We ran r2SCANh on the copper gold indium sulfide Cu$_{7}$AuIn$_{8}$S$_{16}$ in I$\bar{4}$, #82 (ISPIN = 1) and found that its density is 5.00 g/cm³. We ran r2SCAN meta-GGA on the Sr-Pd compound Sr$_{2}$Pd$_{3}$ in Cmce, #64 and found that its density is 7.01 g/cm³, its energy above competing phases is -6 meV/atom, its cohesive energy is 3.82 eV/atom and its states at Fermi level is 0.22 per eV per atom. We ran r2SCAN meta-GGA on the manganese scandium oxide Mn$_{2}$ScO$_{4}$ in Imma, #74 and found that its density is 4.47 g/cm³, its energy above competing phases is 40 meV/atom and its cohesive energy is 5.76 eV/atom. We ran r2SCAN meta-GGA on Nb$_{2}$CS MAX phase and found that its density is 6.91 g/cm³, its energy above competing phases is 18 meV/atom, its cohesive energy is 6.80 eV/atom and its states at Fermi level is 0.44 per eV per atom. We ran r2SCAN+D4 on Dy$_{3}$NSe$_{3}$ in Pnma, #62 and found that its density is 7.67 g/cm³ and its energy above competing phases is 6 meV/atom. When K2Ge2O5 in Cc is calculated with r2SCAN+rVV10, the density is 3.44 g/cm³, the energy above competing phases is 28 meV/atom and the cohesive energy is 4.64 eV/atom. We ran r2SCAN meta-GGA on Sr2FeCrAsO3 in P4/nmm and found that its density is 5.52 g/cm³, its energy above competing phases is -32 meV/atom and its cohesive energy is 5.03 eV/atom. We ran HSE06 hybrid DFT on the rubidium manganese iron fluoride Rb$_{16}$MnFe$_{15}$F$_{48}$ in Fmmm, #69 and found that its density is 4.42 g/cm³ and its energy above competing phases is 0 meV/atom. When Sb$_{3}$PTe$_{6}$ in P2$_{1}$/m, #11 is calculated with HSE06+D3, the density is 6.33 g/cm³ and the energy above competing phases is 108 meV/atom. We ran r2SCAN meta-GGA on GeP in P63/mmc and found that its density is 3.72 g/cm³, its energy above competing phases is 6 meV/atom and its cohesive energy is 3.65 eV/atom. Experiment gives GeP (tetragonal high-pressure phase (distorted NaCl), quenched, I4mm) a density of 4.9 g/cm³ (X-ray density). We ran r2SCAN meta-GGA on the hafnium tantalum boride HfTaB$_{3}$ in Cmcm, #63 and found that its density is 12.51 g/cm³, its energy above competing phases is 18 meV/atom, its cohesive energy is 7.55 eV/atom and its states at Fermi level is 0.14 per eV per atom. When Hf7N8 in Fm-3m is calculated with r2SCAN meta-GGA, the density is 12.40 g/cm³, the energy above competing phases is 19 meV/atom, the cohesive energy is 7.41 eV/atom and the states at Fermi level is 0.22 per eV per atom.